Formula & Case & Theory & Remark & Result \\
\hline
SiH3OC(CH3)(CHC(CH3)(O))* → acac* + SiH3* on Mo(321) & acac: acetylacetonate & harmonic transition-state theory on RPBE//rev-vdW-DF2 & a lower, chelated state may have been missed; it probably has a faster way to split & log10 of the forward rate constant in s⁻¹ (200 °C) 8.9; log10 of the forward rate constant in s⁻¹ (300 °C) 9.7; log10 of the forward rate constant in s⁻¹ (400 °C) 10.2 \\
Rh(211) with adsorbed CF & - & rev-vdW-DF2 & - & shortest bond from adsorbate C to surface Rh 1.97 Å; C-F bond length within the adsorbate 1.34 Å \\
low-cristobalite SiO2 (101) facet terminated by single silanols at 4.9/nm² & C atom (in C8H13HfO; bonded to H, 2 C and Hf; one of 4 alike) of the adsorbed product of the step O-H* + Hf(MeCp)2Me(OMe) → O-Hf(MeCp)Me(OMe)* + MeCpH, coverage 0.61 per nm² & PBEsol ΔSCF on r²SCAN+rVV10 geometries & its lab check passed, but had no case like this; the product may have lower forms & core-level C 1s binding energy (from the vacuum level of the adsorbate-free surface, calibrated to one measured line) 290.10 eV \\
PtCl adsorbed on Si-terminated PtSi(011) (axes b < a < c) & - & RPBE//rev-vdW-DF2 & the same calculation in rev-vdW-DF2 missed its lab check & formation energy (against Pt(s), HCl(g) and H2(g)) -0.84 eV \\